First-principles data

r2SCAN+rVV10 gives Cs4VTe4 in P42/nmc a sizes of spin moments (with spin-orbit coupling, V) of 1.22 μB and a net spin moment (with spin-orbit coupling) of 1.02 μB per formula unit.
r2SCAN+rVV10 gives UMnTl2Se4 in P2/m, No. 10 a sizes of spin moments (with spin-orbit coupling, Mn) of 4.41 μB and a sizes of spin moments (with spin-orbit coupling, U) of 1.89 μB.
r2SCAN+U predicts that Mn2CoAc3O9 in P-3m1, No. 164 has a sizes of spin moments (with spin-orbit coupling, Co) of 2.41 μB, a sizes of spin moments (with spin-orbit coupling, Mn) of 3.21 μB and a net spin moment (with spin-orbit coupling) of 9.99 μB per formula unit.
r2SCAN gives PuNa2CsF6 in R3, No. 146 a sizes of spin moments (with spin-orbit coupling, Pu) of 4.20 μB and a net spin moment (with spin-orbit coupling) of 4.86 μB per formula unit.
r2SCAN+U gives Rb2AgPu3O12 in R-3m a sizes of spin moments (with spin-orbit coupling, Pu) of 1.01 μB and a net spin moment (with spin-orbit coupling) of 0.97 μB per formula unit.
r2SCAN gives RhRuCoTa in Pmmm, No. 47 a sizes of spin moments (with spin-orbit coupling, Co) of 1.54 μB and a sizes of spin moments (with spin-orbit coupling, Ru) of 0.26 μB.
r2SCAN+rVV10 predicts that PuAgBa2S5 in Cmc21, No. 36 has a sizes of spin moments (with spin-orbit coupling, Pu) of 3.74 μB and a net spin moment (with spin-orbit coupling) of 3.36 μB per formula unit.
r2SCAN+rVV10 gives Ti2NpK3Se6 in C2/m, No. 12 a sizes of spin moments (with spin-orbit coupling, Np) of 3.39 μB, a sizes of spin moments (with spin-orbit coupling, Ti) of 0.98 μB and a net spin moment (with spin-orbit coupling) of 5.88 μB per formula unit.
r2SCAN gives OsCdPb2O6 in P21/c, No. 14 a sizes of spin moments (with spin-orbit coupling, Os) of 0.92 μB and a net spin moment (with spin-orbit coupling) of 1.91 μB per formula unit.
r2SCAN+rVV10 gives PuInK2Cl6 in P21/c, No. 14 a sizes of spin moments (with spin-orbit coupling, Pu) of 4.53 μB and a net spin moment (with spin-orbit coupling) of 4.85 μB per formula unit.
r2SCAN+U gives AuNiCuO4 in Imma, No. 74 a sizes of spin moments (with spin-orbit coupling, Ni) of 1.65 μB and a net spin moment (with spin-orbit coupling) of 1.97 μB per formula unit.
r2SCAN+U gives IrNiAgF6 in P-31c, No. 163 a sizes of spin moments (with spin-orbit coupling, Ni) of 1.74 μB.